Computed values

crystal	space group	system	functional	remark	CQ(⁶⁹Ga) [MHz]
wurtzite GaN	P63mc	Mn on Ga's site next to S on N's site, charge +1, spin 2, about Cs symmetry, nucleus: Ga with 4 N at 1.94 to 1.96 Å, 3.29 Å from the atom with the most spin, mean of 2 alike	r2SCAN on HSE06 geometries	the sign means little, as η is near 1	4.15